DFT results

defect complex V_O + 2 F near the heterointerface of an amorphous HfO2 film on amorphous InGaZnO4, 5.7 angstroms inside the HfO2 (amorphous) from interface 1 by HISS (remark: one site in one model; shallow levels aren't counted; includes a wider rearrangement of the stack) -> stable charge state at the VBM of amorphous InGaZnO4 2 e, equilibrium charge state at EF = EC in a-InGaZnO4 0.00 e
interstitial O near the a-SiO2/a-InGaZnO4 interface (model 2), host: amorphous InGaZnO4, depth from interface 2: 4.0 Å, coordination at charge +1: 2 In + 1 Zn, at charge -2: 2 In + 1 Zn by r2SCAN (remark: one site in one model; shallow levels aren't counted; the defect moves or rebonds away from this site) -> stable charge state at the VBM of amorphous InGaZnO4 1 e, equilibrium charge state at EF = EC in a-InGaZnO4 -2 e